Simulation summary

## SrHfCu<sub>10</sub> (space group P6/mmm, No. 191), biaxial ε<sub>∥</sub> = -1.5%, (10-10) plane
PBEsol results
energy difference ΔE with respect to the unstrained lattice: 5.024 meV/atom